First-principles data

formula, symmetry, method, net spin moment [μ_B/atom]
Na2Nb4O11, "Cmm2, #35", DFT (r2SCAN), 0.00
Li2TiS3, "Fddd, #70", r2SCAN+rVV10, 0.00
ScZr2Ga2, P4/mbm, DFT-PBEsol, 0.00
AuSb8Te, "R-3m, #166", DFT (r2SCAN), 0.00